Calculated properties

| Formula | Symmetry | Theory | Colour CIELAB (L*) | Colour CIELAB (a*) | Colour CIELAB (b*) | Colour CIELAB (C*) |
|---|---|---|---|---|---|---|
| Y3Ir2In3 | P-62m | r2SCAN | 80 | 0.00 | 6 | 6 |
| In2ZnRh4Y | P4/mmm | r2SCAN | 76 | 6 | -1 | 6 |
| ZnCu4Si | Cmcm | r2SCAN | 85 | 4 | 2 | 4 |
| AlZnSr | Cmce | r2SCAN | 79 | 8 | 31 | 32 |
| In3Mg3Y2 | Pmmm | r2SCAN | 82 | -2 | 2 | 3 |
| Sn2CaP2 | R-3m | r²SCAN+rVV10 | 72 | 2 | -6 | 6 |
| Ga9Au2La3 | Immm | r2SCAN | 82 | 0.00 | 1 | 1 |
| AuRhGe2 | R-3m | r2SCAN | 74 | 2 | -2 | 2 |
| La4RhPSe2 | P2/m | r²SCAN+rVV10 | 64 | 1 | -3 | 3 |
| Ca8MgRh2 | C2/m | r2SCAN | 81 | -1 | 9 | 9 |
| Zn3YCa | Cmcm | r2SCAN | 86 | -2 | 13 | 13 |
| Sn3AuBa2 | Fmmm | r2SCAN | 73 | 1 | 5 | 6 |
| ZnY6Te5 | C2/m | r²SCAN+rVV10 | 60 | 2 | 8 | 8 |
| Rh9Zr3Y3Si2 | P-62m | r2SCAN | 76 | 2 | 4 | 5 |
| Ga8Cu3Y3 | Immm | r2SCAN | 81 | 1 | 0.00 | 1 |
| Ga2Y | I41/amd | r2SCAN | 71 | 0.00 | -2 | 2 |
| SrRh(BO3)2 | R-3 | r2SCAN | 47 | 1 | -4 | 4 |
| AuNiSb2 | P-3m1 | r2SCAN | 84 | 1 | 4 | 4 |
| Zr4C2Se | R-3m | r2SCAN | 69 | 4 | 7 | 9 |
| ordered Mg3In0.5Ga0.5 | P4/mmm | r2SCAN | 92 | 3 | 0.00 | 3 |
| Sn2Al2Ca | P-3m1 | r2SCAN | 78 | 1 | -6 | 7 |
| WNi3 | Pmmn | r2SCAN | 83 | 0.00 | -1 | 1 |
| CaPt2Al5 | Immm | r2SCAN | 80 | -1 | 0.00 | 1 |
| NiCuCa2N2 | Pmmm | r2SCAN | 60 | 3 | -1 | 3 |
| Rh6LaSb4 | P-6m2 | r2SCAN | 78 | -4 | 8 | 9 |
| palladium diselenide | Pa-3 | r2SCAN | 71 | -1 | -6 | 6 |
| AuRuBaP | P4/nmm | r2SCAN | 71 | 1 | 10 | 10 |
| PtLa2Si | P21/m | r2SCAN | 74 | 0.00 | 4 | 4 |
| Ga9Pd3La | C2/m | r2SCAN | 85 | 0.00 | 3 | 3 |
| Zn4Pt | Im-3m | r2SCAN | 85 | -4 | 4 | 5 |
| IrRhCa2Ge4 | Amm2 | r2SCAN | 72 | 2 | 3 | 4 |
| Al3Ni5Si2 | Cmcm | r2SCAN | 71 | 5 | 4 | 6 |